When the band of the O-H stretch of OH bonded to Si (one mode per cell) at the reacting site before the step O-SiMe3* + InMe3 → O-InMe2* + SiMe4 (earlier: SiMe3(NMe2) binds at O-H and loses NMe2 as HNMe2) on α-cristobalite SiO2(101) with 4.9 single silanols per nm² (1.6 nm² cell) is calculated with rev-vdW-DF2, the average bond length for the stretching mode is 0.974 Å.
When Si2H6 adsorbed on Rh(211) precovered with 5.6 Cl per nm² (1.07 nm² cell) is calculated with r²SCAN+rVV10//rev-vdW-DF2 (remark: the same calculation in rev-vdW-DF2 missed its lab check on clean surfaces; an adsorbed state may be short-lived; only a state on top of the layer, and a chemisorbed one may have been missed; it may split as it lands; the slab's lower magnetic state isn't used), the adsorption energy, with more negative values meaning stronger binding is -0.36 eV.
We ran HSE on Cl_O in cubic yttrium oxide in Ia3̄ (charge -1, spin 1, about C1 symmetry, nucleus: Y with 5 O at 2.17 to 2.38 Å and 1 Cl at 2.64 Å, 3.96 Å from the atom with the most spin) (remark: hardly checked against measurements for such a metal; the orbital term is left out, and may be large; the isotropic part lacks core polarization) and found that its isotropic hyperfine constant a of yttrium-89 is -36.2 MHz and its axial component b of the ⁸⁹Y hyperfine tensor (where A∥ = a + 2b) is -1.90 MHz.
When a nearest-neighbor Cd_Ga–Hᵢ pair in zinc-blende gallium phosphide (charge 0, atom: Cd with 1 H at 1.99 Å and 3 P at 2.44 Å, part of the defect) is calculated with PBEsol ΔSCF on r²SCAN geometries (remark: such values missed their lab check, which had only other elements; one k-point can split like atoms by about 0.3 eV), the ΔEB(Cd 3d) relative to Cd_Ga (q = -1) is 0.87 eV.
When interfacial Mg at coincident Mo(110)/3C-SiC(111) (Si-terminated) (solute at the most open of the Mo sites, 0.84 nm² of interface per solute, matching 6:5 surface unit cells, rotated 19.5°, SiC at 2.3% and 0.2% strain) is calculated with r²SCAN (remark: not checked against measurements; an idealized interface, with no sites tried inside the SiC), the impurity segregation energy with respect to the substitutional position in bulk Mo (negative = attractive) is -0.63 eV.
We ran HSE on a nearest-neighbor N_O–N_O pair in rhombohedral perovskite lanthanum aluminate (lowest-energy configuration for each charge state) (remark: rough, as the host's stress is far from linear; not checked against measurements) and found that its trace of the relaxation volume tensor for q = +2, EF at the VBM is 10.2 Å^3 and its Ω_rel for q = +2 with EF at the conduction-band minimum is 7.3 Å^3.
When the etch step *GeF + HCl(g) → *GeF-Cl + H (on 1 O) (HCl splitting its H-Cl bond) on fluorinated rutile GeO₂(110) with 5.6 terminal and 5.6 bridging F per nm² (A_cell = 1.07 nm²) is calculated with rev-vdW-DF2//r²SCAN+rVV10 (remark: not checked against measurements; other bonds change too; sensitive to the slab's thickness), the activation energy Ea with respect to the adsorbed reactant state is 2.32 eV, the relative TS energy (separated reactants = 0) is 2.08 eV and the reverse barrier height is 0.72 eV.
We ran DD-PBE0 on HSE06 geometries on a nearest-neighbor Al_Hf–W_Hf pair in ordered Hf₀.₅Zr₀.₅O₂ in Pc (polar orthorhombic phase, Hf and Zr in alternate (001) planes, charge -2, spin 3/2, about C1 symmetry, nucleus: Zr with 7 O at 2.04 to 2.24 Å, 3.39 Å from the atom with the most spin) (remark: hardly checked against measurements for such a metal; the isotropic part lacks core polarization) and found that its ⁹¹Zr anisotropic hyperfine coupling constant b (A∥ = a + 2b) is 0.28 MHz.
When gaseous MoCl5(SMe2) (name: pentachloro(dimethyl sulfide)molybdenum) is calculated with binary-encounter-Bethe (BEB) theory on G0W0 levels//ωB97X-D3(BJ) (remark: not checked against measurements), the Maxwellian EII rate coefficient at kT_e = 2 eV is 8.3e-16 m³/s, the Maxwellian EII rate coefficient at kT_e = 3 eV is 7.2e-15 m³/s, the Maxwellian EII rate coefficient at kT_e = 5 eV is 4.8e-14 m³/s and the Maxwellian EII rate coefficient at kT_e = 10 eV is 2.4e-13 m³/s.
We ran ωB97M-V//ωB97X-D3(BJ) on gaseous Zr(OMe)3(NCMe) (name: (acetonitrile)trimethoxozirconium) (remark: not checked against measurements) and found that its ionization energy (adiabatic) is 4.58 eV.
When the initially bare NiSi(010) surface (Pnma, shortest axis b) at an adsorbed O coverage of 21.3 nm⁻² (1.13 nm² slab cell) is calculated with r²SCAN+rVV10 (remark: a rebuilt layer, which a real surface needn't reach; from a provisional projection; the starting surface has a lower form), the average ICOHP of the intact Si–Ni back bonds before surface modification (lifted surface Si bonded to 2 added O) is -1.99 eV and the mean post-modification ICOHP of the unbroken back bonds to nickel for a lifted surface silicon atom bonded to 2 of the added oxygen atoms is -2.74 eV.
When the transition state for diffusion of O into the TiN(100) surface (O overlayer of areal density 5.6 nm⁻² (4 atoms per cell), most weakly held atom between its optimal sites on the surface and no more than 2.15 Å beneath it, remainder left adsorbed) is calculated with rev-vdW-DF2, the greatest distance moved by a host atom under the combined influence of the cell's O atoms is 1.26 Å and the host deformation energy E_def (per cell, all O atoms combined) is 8.33 eV.
When a metal with a share of the trapped electrons at an O vacancy holding one H (charge -1; with two electrons trapped on metals) in amorphous In-Ga-Zn oxide (In:Ga:Zn = 1:1:4) is calculated with r²SCAN ΔSCF (remark: not checked against measurements; a learned potential made the glass; most sites may ionize in a larger cell; some sites include a lasting rearrangement of the glass; most sites are probably less stable than at charge +1), the In 3d ΔBE spread (1σ over the 15 selected sites that are In) is 0.27 eV and the Zn 2p ΔBE spread (1σ over the 14 selected sites that are Zn) is 0.19 eV.
When diffusion of interstitial S in TiAlN₂ in I4₁/amd (ground state S on an N site with that N atom ejected, highest saddle for diffusion in the (001) plane, S coordinated by 1 N and 1 Al, host N relaxed off lattice sites) is calculated with r²SCAN, the QTAIM atomic charge q(S) is -0.79 e and the Bader atomic volume of sulfur is 14.1 Å^3.
We ran r²SCAN on a Ga atom (bonded to 4 O at 1.81 to 1.89 Å) in a-In-Ga-O (cation ratio In:Ga = 1:2) (undefected host, quenched structure no. 7) (remark: such values missed their lab check; a learned potential made the glass) and found that its NQCC C_Q for Ga-71 is 20.4 MHz and its electric-field-gradient (EFG) asymmetry η is 0.86.
We ran TASK on r²SCAN+rVV10 geometries on a shorted FeCAP made of (001)-oriented Pca21 HfO₂ and (111)-oriented, nitrogen-terminated HfN electrodes (8-cation-layer film, NaCl-type HfN coherently strained to it, single domain, atomically abrupt interfaces, cubic fluorite as the polarization reference) (remark: the same calculation in HSE06 missed its lab check; the electrode is strained by up to 5.8%; an electrode reconstructed) and found that its electron Schottky barrier height with polarization pointing away from the interface is 2.73 eV, its electron barrier height for polarization directed toward the interface is 2.98 eV, its p-type SBH (polarization away from the interface) is 3.18 eV and its φBp at the interface where P points from the film into the electrode is 2.93 eV.
When an O atom (bonded to 2 Ga and 2 Zn; 2.86 Å from the defect) at an O vacancy holding one H (charge -1; as H on metal; the missing O was bonded to 1 In and 2 Ga; nearest metals Ga at 1.9 Å, In at 2.0 Å, Ga at 2.5 Å, Zn at 2.7 Å and In at 3.1 Å) in amorphous oxide with a metal composition of In:Ga:Zn = 1:2:1 is calculated with LAK on r²SCAN geometries (remark: such values missed their lab check; a learned potential made the glass; metals trap two of the electrons, and in HSE06 such forms are almost never as stable as charge +1; includes a lasting rearrangement of the glass), the nuclear quadrupole coupling constant C_Q of ¹⁷O is -1.41 MHz.
When diffusion of the interstitial C along the coincidence interface of Si-terminated CoSi2(111) with β-Si3N4(0001) (matched at 4:1 surface cells, rotated by 0°, Si3N4 strained by -1.2% and -1.2%) is calculated with r²SCAN (remark: this method missed its lab check; an idealized interface; the defect's lowest form includes an antisite, and might come apart; some host atoms leave their sites in the lowest form; depends on the coverage, as the cell is narrow), the defect segregation energy with respect to bulk CoSi₂ (negative = bound) is -0.91 eV.
When a nearest-neighbor Si_Zr–Si_Zr pair in monoclinic zirconia (charge state +1, total spin 1/2, approximate point group C1) is calculated with r²SCAN on HSE06 geometries, the sum of O atomic spin populations is 1.02 electrons, the sum of Si atomic spin populations is -0.01 electrons and the sum of Zr atomic spin populations is -0.02 electrons.
When a Zn atom (bonded to 4 O; 3.02 Å from the defect) at an O vacancy (charge +2; the missing O was bonded to 3 In; nearest metals In at 2.1 Å, In at 2.5 Å, In at 2.8 Å, Zn at 3.0 Å and Zn at 3.3 Å) in a-In-Zn-O (cation ratio In:Zn = 2:1) is calculated with LAK on r²SCAN geometries (remark: such values missed their lab check; a learned potential made the glass; includes a lasting rearrangement of the glass), the nuclear quadrupole coupling constant C_Q of ⁶⁷Zn is 32.5 MHz.
When a freestanding 0.87 nm thick membrane with (111) surface orientation, made of titanium disilicide in Fddd (a the shortest and c the longest lattice parameter, 14-atomic-layer film, Si-terminated top and bottom by a cut 0.28 Å above the next Si layer, N coverage of 4.4 atoms/nm² as an ordered layer on the top face, temperature 300 K, transport direction [101̄]) is calculated with r²SCAN (remark: not checked against measurements), the G_ball/W is 3.98 G₀/nm, the ballistic conductance per unit area is 0.355 ×10¹⁵ S/m², the area-normalized ballistic conductance relative to bulk is 0.610 and the CRTA conductivity divided by the bulk value at identical τ is 0.242.
We ran r²SCAN+rVV10//rev-vdW-DF2 on *Ti(CH₃)Cl₃ + *H → *Ti(CH₃)Cl₂ + *HCl on the mixed Si/Ti-terminated Ti₅Si₃(0001) surface (remark: the same calculation in rev-vdW-DF2 missed its lab check; run without spin, with rev-vdW-DF2's change with spin added; the program warned about an electronic state; probably too high; no saddle, and the path may rise further) and found that its activation energy along the proposed path, from separately adsorbed reactants is 3.59 eV.
We ran transition-state theory on rev-vdW-DF2 with r²SCAN+rVV10's prefactor on a single Al adatom on bare β-Si3N4(0001) (remark: the same calculation in r2SCAN+rVV10 missed its lab check on barriers; it lies within the top layers, so is no ordinary adatom; the surface is metastable, as it has a lower form) and found that its single-path hopping rate in the most favorable direction at 25 °C is 1.1e-10 s⁻¹, its single-path hopping rate in the most favorable direction at 100 °C is 4.5e-06 s⁻¹, its single-path hopping rate in the most favorable direction at 250 °C is 0.83 s⁻¹ and its single-path hopping rate in the most favorable direction at 400 °C is 700 s⁻¹.
When He migration by the interstitial mechanism in zinc-blende GaAs in F-43m (path: the lowest for long-range travel, charge 0) is calculated with HSE (remark: the same calculation in r2SCAN missed its lab check), the migration volume (positive if pressure raises the barrier) is 2.8 Å^3, the rate of change of the diffusion barrier with equibiaxial tensile strain in the (001) plane is -14 meV/%, the lower limit over orientations of the slope of hopping barrier versus tensile strain, uniaxial loading along [110] is -23 meV/% and the largest (most positive) strain coefficient of the migration energy among orientations, under uniaxial tension along [110] is 9 meV/%.
When the reaction Al(CH3CH(CH2)CH3)2(EtCp)* → Al(CH3CH(CH2)CH3)2* + (EtCp)* on Al/Ru-terminated RuAl(110) is calculated with optB88-vdW//rev-vdW-DF2 (remark: the same calculation in rev-vdW-DF2 missed its lab check; an adsorbate's ring lies on the surface, and has nearly left its metal), the energy barrier for the surface reaction from the adsorbed initial state is 0.22 eV.
We ran r²SCAN+rVV10 on the reaction Ga(CH3)3(g) → Ga(CH3)2* + CH3* (dissociative adsorption; Ga(CH3)2 goes to the As atom and CH3 to the Ga atom) at two bonded surface atoms (bare Ga and bare As) on bare In₀.₅Ga₀.₅As(110) surface (in-plane supercell area 1.46 nm²) (remark: one random arrangement of the alloy) and found that its Ga-As internuclear distance across the new bond in the optimized product structure is 2.41 Å and its C-Ga internuclear distance across the new bond in the optimized product structure is 1.97 Å.
We ran HSE06 on r²SCAN geometries on an In atom (bonded to 6 O; 2.68 Å from the defect) at an O vacancy holding two H (charge +2; as one H on metal and a hydroxyl; the missing O was bonded to 2 In and 2 Zn; nearest metals Zn at 1.8 Å, In at 2.4 Å, In at 2.4 Å, Zn at 2.8 Å and Zn at 3.6 Å) in amorphous In-Zn oxide (In:Zn = 1:5) (remark: such values missed their lab check, which had only other elements; a learned potential made the glass; the sign means little, as η is near 1) and found that its ¹¹⁵In quadrupole coupling C_Q (eQV_zz/h) is -197 MHz.
We ran ωB97M-V/SMD//B3LYP-D4 on the aqueous oxidation of the Ge-Si bond of Ge(OH)2-Si on an edge of a ten-atom cage cut from silicon and capped with H, as on a (100) face, with Si elsewhere (a cluster model of SiGe) by HO2⁻ (3 further explicit waters, etchant at 1 mol/L, multistep oxidation) (remark: this method missed its lab check; ωB97M-V's barriers for Ge and SiGe are far above those from measured etch rates) and found that its gas-phase electronic contribution to the activation free energy at 25 °C is 0.0 kJ/mol, its continuum solvation contribution to ΔG‡ at 25 °C is 26.2 kJ/mol, its ZPE contribution to ΔG‡ at 25 °C is 0.7 kJ/mol, its thermal enthalpy term in the activation free energy at 25 °C is -4.9 kJ/mol and its contribution of the entropy of activation to ΔG‡ at 25 °C (−TΔS‡) is 10.3 kJ/mol.
We ran PBEsol on r²SCAN+rVV10 geometries on a polar Pca2_1 ZrO₂(111) slab between the (0001) faces of two ruthenium electrodes shorted together (6 cation planes thick, hcp Ru strained to fit the film, abrupt single-domain model, polarization counted from cubic fluorite, with 1/2 O removed for each outermost cation at its top interface, polarized away from the top interface) (remark: the same calculation in HSE06 missed its lab check) and found that its electron Schottky barrier height with polarization pointing away from the interface is 1.20 eV, its electron barrier height for polarization directed toward the interface is 1.56 eV, its p-type SBH (polarization away from the interface) is 2.59 eV and its φBp at the interface where P points from the film into the electrode is 2.23 eV.
We ran r²SCAN ΔSCF on HSE06 geometries on an Al atom (bonded to 2 O at 1.78 to 1.82 Å, 1 F at 1.88 Å and 1 As at 2.45 Å; bonded to the added F; 1.1 Å into the amorphous Al2O3 from the interface) at an O vacancy with added F (charge +1; 0.9 Å into the amorphous Al2O3 from the interface) in a stack of Al2O3 on As-terminated In0.5Ga0.5As(001) (remark: atoms' shifts narrowly missed their lab check; one small model of the interface; the alloy is an ordered stand-in; the frozen core made Al's shifts 12% off in test molecules) and found that its Al 2p binding energy shift relative to the average inside the defect-free amorphous Al₂O₃ is 0.29 eV.
When the reaction SiCH3* + H* → CH4* + Si* on Mo/Si-terminated tetragonal MoSi2(110) is calculated with RPBE//rev-vdW-DF2 (remark: not checked against measurements), the reaction energy for separately adsorbed reactants and products is 0.06 eV.
We ran r²SCAN+rVV10 on one H2 molecule in glassy SnO₂ (at one cell's bottleneck, in a ring of 4 Sn and 4 O atoms, centred 1.57 Å from the nearest atom of the undisturbed glass, closest contact H to O 1.82 Å, at the transition state) (remark: a learned potential made the glass; bonds of the glass change; for the intact gas, which may also react with the glass) and found that its overall charge on the molecule by Bader partitioning is 0.00 e, its molecular bond length d is 0.742 Å, its maximum atomic displacement of the glass is 1.03 Å, its E_strain (glass) is 0.58 eV and its ΔE_strain remaining in the host after gas removal is 0.04 eV.